Calculated properties

Calculations on Ag2 Al1 Ga1 Te4 in #82 with LDA (remark: doubtful: it includes the strain energy of another functional's geometry) yield an energy of mixing from AgGaTe2 and AgAlTe2 in the I-42d structure of 0.981 meV/atom.